First-principles data

La2Pt4Al3Si in P-4m2, palladium atom occupying a platinum lattice site (site 1 of 3), 1 in 16 by DFT-r2SCAN => substitutional energy 0.52 eV
Zr6AuSn in Pm-3, gallium atom occupying a tin lattice site, 1 in 4 by DFT-r2SCAN => substitutional energy 0.28 eV
L12 Pd3Sn, manganese atom occupying a tin lattice site, 1 in 8 by MACE-MPA-0 (machine-learned potential) => substitutional energy 1.06 eV
WMo3S7Te in Pm, bismuth atom occupying a molybdenum lattice site (site 2 of 3), 1 in 12 by N12 (remark: doubtful: it includes the strain energy of another functional's geometry) => substitutional energy 6.03 eV
Ag3Cu2InSn2 in Pm, Au substituting for Ag (next to 2 Ag, 4 Cu, 2 In and 3 Sn), 1 in 12 by r²SCAN+D3(BJ)-ATM+SOC (remark: doubtful: it includes the strain energy of another functional's geometry) => substitutional energy -0.48 eV
KNaCu2Te2 in P-3m1, antimony atom occupying a tellurium lattice site, 1 in 8 by BEEF-vdW => substitutional energy 1.20 eV
Pb2Cd2S3Se in R-3m, antimony atom occupying a selenium lattice site, 1 in 4 by r²SCAN+SOC (remark: doubtful: it includes the strain energy of another functional's geometry) => substitutional energy 2.11 eV
Zr2InGa2 in P4/mbm, aluminum atom occupying a gallium lattice site, 1 in 12 by DFT-PBEsol => substitutional energy 0.40 eV
Cd3SSe2 in P3m1, In substituting for Cd (site 3 of 6), 1 in 18 by PET-OMat-S (machine-learned potential) => substitutional energy 0.39 eV
Chevrel-phase NaMo6Se8, phosphorus atom occupying a selenium lattice site (next to 4 Mo), 1 in 16 by DFT-r2SCAN => substitutional energy 0.84 eV
D022 VPt3 in I4/mmm, nickel atom occupying a platinum lattice site (site 1 of 2), 1 in 24 by r²SCAN+rVV10 (remark: doubtful) => substitutional energy 0.16 eV
Ag3PS4 in Pmn21, gallium atom occupying a silver lattice site (site 1 of 2), 1 in 12 by DFT-PBEsol => substitutional energy 0.21 eV
YSc4In3N8 in C2/m, phosphorus atom occupying a nitrogen lattice site (next to 2 In, 2 Sc and 2 Y), 1 in 16 by DFT-r2SCAN => substitutional energy 2.97 eV
Ag2Cu3Al8 in Cmmm, platinum atom occupying a silver lattice site, 1 in 4 by SCAN+rVV10 (remark: doubtful: it includes the strain energy of another functional's geometry) => substitutional energy -3.31 eV
MnO in R-3m, Ag substituting for Mn, under -3.6% of biaxial strain in the (0001) plane, 1 in 14 by DFT-PBEsol => substitutional energy 1.46 eV
Li2NbO3 in C2/m, V substituting for Nb, 1 in 6 by DFT-HSE06 => substitutional energy -0.81 eV
TaW3S2Se6 in Pm, antimony atom occupying a selenium lattice site (site 5 of 6), 1 in 12 by optB88-vdW (remark: doubtful: it includes the strain energy of another functional's geometry) => substitutional energy 2.10 eV
Zr5AgIn4 in P4/mmm, mercury atom occupying an indium lattice site (site 1 of 2), 1 in 16 by DFT-PBEsol => substitutional energy 0.10 eV
TiTa6W in Pm-3, hafnium atom occupying a titanium lattice site, 1 in 4 by PET-OMat-S (machine-learned potential) => substitutional energy 0.31 eV
Ca2SnO4 in Pbam, bismuth atom occupying a calcium lattice site, 1 in 8 by MS1 (remark: doubtful: it includes the strain energy of another functional's geometry) => substitutional energy 6.50 eV
AgHg2BSe4 in I-4, bismuth atom occupying a mercury lattice site (site 1 of 2), 1 in 8 by DFT-r2SCAN (remark: doubtful) => substitutional energy 0.89 eV
Ge3Sb2SeTe5 in P1, tin atom occupying a germanium lattice site (site 2 of 3), 1 in 9 by PET-MAD-S 1.6 (machine-learned potential) (remark: doubtful: it includes the strain energy of another functional's geometry) => substitutional energy -0.44 eV
enargite-type Cu3SbS4, scandium atom occupying a copper lattice site (site 2 of 2), 1 in 12 by DFT-PBEsol => substitutional energy -2.89 eV
CuBi, Ge substituting for Bi (11-fold site) in a sheet, 1 in 16 by optB88-vdW (remark: doubtful: it includes the strain energy of another functional's geometry) => substitutional energy 0.33 eV